Computed values

crystal	symmetry	case	method	result
monoclinic Sc4PAsSb2	P2/m, #10	-	DFT (r2SCAN)	lattice constant a 6.843 angstrom; lattice parameter b 3.953 angstrom; cell parameter along the c axis 6.994 angstrom
tetragonal Ti3Cu4In	P4/mmm, #123	-	DFT (r2SCAN)	lattice constant a 4.236 angstrom; cell parameter along the c axis 6.556 angstrom
cubic zinc telluride	-	Hf replacing Zn, 25% Hf	DFT (r2SCAN)	lattice constant a 6.260 angstrom; mean dopant–neighbour distance over the 4 closest atoms 2.803 angstrom; lattice volume change on a per-atom basis 7.361 %
BaCa2Au2	Cmc21	Rb substituting for Ba, 1 in 6	DFT (r2SCAN)	lattice constant a 4.423 angstrom; lattice parameter b 14.88 angstrom; cell parameter along the c axis 9.637 angstrom; mean dopant–neighbour distance over the 18 closest atoms 4.046 angstrom; lattice volume change on a per-atom basis 0.062 %
rhombohedral Sn2Si7C	R3m, #160	-	DFT (r2SCAN)	lattice constant a 3.865 angstrom; cell parameter along the c axis 47.79 angstrom; ρ_calc 3.594 g/cm^3; mean nearest-neighbour distance 2.273 angstrom; separation of the closest pair of atoms 1.900 angstrom
trigonal TiSnS4	P3m1, #156	-	r2SCAN+D3(BJ)	lattice constant a 3.542 angstrom; cell parameter along the c axis 23.48 angstrom
stannite Cu2CdSiTe4	I-42m	Cr substituting for Cu, 1 in 8	DFT (r2SCAN)	lattice constant a 6.175 angstrom; cell parameter along the c axis 11.91 angstrom; mean dopant–neighbour distance over the 4 closest atoms 2.711 angstrom; lattice volume change on a per-atom basis 1.382 %
monoclinic Zr2PtGe2	C2/m, #12	-	DFT (r2SCAN)	lattice constant a 10.10 angstrom; lattice parameter b 4.083 angstrom; cell parameter along the c axis 9.886 angstrom; ρ_calc 9.571 g/cm^3; mean nearest-neighbour distance 2.600 angstrom; conventional unit-cell parameter β 117.2 °
LaLuO3	Pnma	Hf substituting for Lu, 1 in 8	hybrid DFT (HSE06)	lattice constant a 5.987 angstrom; lattice parameter b 8.353 angstrom; cell parameter along the c axis 5.822 angstrom; mean dopant–neighbour distance over the 6 closest atoms 2.159 angstrom; lattice volume change on a per-atom basis -0.797 %
IrRhZnAl	F-43m	-	DFT (r2SCAN)	lattice constant a 5.975 angstrom
orthorhombic ScFeCo2Sb2	Pmn21, #31	-	DFT-PBEsol	lattice constant a 4.174 angstrom; lattice parameter b 8.192 angstrom; cell parameter along the c axis 5.876 angstrom; ρ_calc 7.639 g/cm^3; mean nearest-neighbour distance 2.446 angstrom; separation of the closest pair of atoms 2.364 angstrom
1T-hafnium(IV) selenide	P-3m1, #164	I replacing Se, 1 in 18	r2SCAN+D3(BJ)	lattice constant a 3.753 angstrom; cell parameter along the c axis 6.308 angstrom; mean dopant–neighbour distance over the 3 closest atoms 2.963 angstrom; lattice volume change on a per-atom basis 1.661 %
HfRhPdSn	F-43m	-	DFT (r2SCAN)	lattice constant a 6.508 angstrom; ρ_calc 12.20 g/cm^3; mean nearest-neighbour distance 2.818 angstrom; separation of the closest pair of atoms 2.818 angstrom
trigonal Cs2LiAlCl6	P-3m1, #164	Sn replacing Al, 25% Sn	hybrid DFT (HSE06)	lattice constant a 7.364 angstrom; cell parameter along the c axis 6.183 angstrom; mean dopant–neighbour distance over the 6 closest atoms 2.604 angstrom; lattice volume change on a per-atom basis 2.615 %
hexagonal Hf3Zr3FeBi2	P-62m, #189	-	DFT (r2SCAN)	lattice constant a 7.863 angstrom; cell parameter along the c axis 3.650 angstrom
orthorhombic La3YSb4	Cmmm, #65	-	DFT (r2SCAN)	lattice constant a 9.155 angstrom; lattice parameter b 12.95 angstrom; cell parameter along the c axis 4.583 angstrom; ρ_calc 6.069 g/cm^3; mean nearest-neighbour distance 3.210 angstrom; mean interatomic distance between antimony and its 6 nearest neighbouring atoms 3.239 angstrom